Calculated properties

RuAl (ruthenium aluminide) [Pm3̄m], one-dimensional strain normal to (100), laterally clamped / r2SCAN meta-GGA (remark: not checked against measurements; the functionals may not fail in the same way; run without spin, though a magnetic state lies lower at the highest stress; in r2SCAN an instability sets in before the peak) / ideal strength in uniaxial strain (first peak of the true stress) 38.1 GPa / engineering tensile strain at the peak stress 24 % / ratio of the ideal strength to the longitudinal modulus 0.110